DFT results

Q: What does r²SCAN+rVV10 give for a film of tetragonal LaOBr (001) on tetragonal InGaP₂ (100) [zincblende (110)]?
A: The work per unit area to separate the interface into two free surfaces is 0.193 J/m2, the shortest film–substrate distance is 3.41 Å and the interfacial dipole shift is -0.271 eV.

Task: estimate the r²SCAN+rVV10 result for a film of monoclinic ScAl₃N₄ (010) [wurtzite (11-20)] on cubic Ge (110).
Answer: work per unit area to separate the interface into two free surfaces 1.72 J/m2, shortest film–substrate distance 1.91 Å and interfacial dipole shift -1.67 eV

Task: estimate the r²SCAN+rVV10 result for a film of cubic Pt (111) on orthorhombic Ir₃Si₄ (100), coincidence cell 2.
Answer: work per unit area to separate the interface into two free surfaces 4.50 J/m2, shortest film–substrate distance 2.22 Å and work function of the film minus that of the substrate 1.27 eV

Task: estimate the r²SCAN+rVV10 result for Fm-3m Ag(111) on P63/mmc MoS2(0001) (remark: this method failed a lab check: work of separation).
Answer: work per unit area to separate the interface into two free surfaces 0.726 J/m2

Task: estimate the r²SCAN+rVV10 result for a film of hexagonal BaAgSb (101̄0) on tetragonal ZnSb₂O₆ (100).
Answer: work per unit area to separate the interface into two free surfaces 1.38 J/m2, shortest film–substrate distance 2.58 Å and interfacial dipole shift -2.47 eV

Q: What does r²SCAN+rVV10 give for a film of cubic SrO (100) on monoclinic Ag₂ZnSiO₄ (010)?
A: The work per unit area to separate the interface into two free surfaces is 1.08 J/m2, the shortest film–substrate distance is 1.98 Å and the interfacial dipole shift is -2.32 eV.

Task: estimate the r²SCAN+rVV10 result for a film of rhombohedral Ge₄As₂Te₇ (0001) on HfO₂ (100) (Pca2₁).
Answer: work per unit area to separate the interface into two free surfaces 0.377 J/m2, shortest film–substrate distance 3.06 Å and interfacial dipole shift -0.480 eV

Task: estimate the r²SCAN+rVV10 result for a film of hexagonal Mg (0001) on tetragonal Sr₂Nb₅O₉ (001).
Answer: work per unit area to separate the interface into two free surfaces 0.988 J/m2, shortest film–substrate distance 1.99 Å and work function of the film minus that of the substrate 0.893 eV

Task: estimate the r²SCAN+rVV10 result for a film of rhombohedral Ge₄As₂Te₇ (0001) on tetragonal TbVO₄ (100).
Answer: work per unit area to separate the interface into two free surfaces 0.329 J/m2, shortest film–substrate distance 3.12 Å and interfacial dipole shift -0.143 eV

Task: estimate the r²SCAN+rVV10 result for a film of cubic CsCl (110) on tetragonal CuGaSe₂ (110).
Answer: work per unit area to separate the interface into two free surfaces 0.307 J/m2, shortest film–substrate distance 2.45 Å and interfacial dipole shift -3.04 eV

Q: What does r²SCAN+rVV10 give for a film of tetragonal Hf₃Si₂ (100) on cubic Au (111)?
A: The work per unit area to separate the interface into two free surfaces is 3.42 J/m2, the shortest film–substrate distance is 2.42 Å and the work function of the film minus that of the substrate is -1.77 eV.

Task: estimate the r²SCAN+rVV10 result for P4/mmm NbRu(110) on Pnma Cr3C(010).
Answer: work per unit area to separate the interface into two free surfaces 5.74 J/m2, shortest film–substrate distance 2.30 Å and work function of the film minus that of the substrate -0.300 eV

Q: What does r²SCAN+rVV10 give for a film of hexagonal SrCuAs (101̄2) on cubic CdS (110)?
A: The work per unit area to separate the interface into two free surfaces is 1.30 J/m2, the shortest film–substrate distance is 2.44 Å and the interfacial dipole shift is -1.27 eV.

Q: What does r²SCAN+rVV10 give for I41/amd Sn(101) on P63/mmc Ti3Al(10-10), fit 4?
A: The work per unit area to separate the interface into two free surfaces is 2.78 J/m2, the shortest film–substrate distance is 2.73 Å and the work function of the film minus that of the substrate is 0.502 eV.

Task: estimate the r²SCAN+rVV10 result for a film of cubic Al (110) on tetragonal SrMoO₄ (001), coincidence cell 2 (remark: this method failed a lab check: work of separation).
Answer: work per unit area to separate the interface into two free surfaces 0.926 J/m2

Task: estimate the r²SCAN+rVV10 result for P4/mmm MnAl(001) on I41/amd Sn(110).
Answer: work per unit area to separate the interface into two free surfaces 2.27 J/m2, shortest film–substrate distance 2.70 Å and work function of the film minus that of the substrate -0.782 eV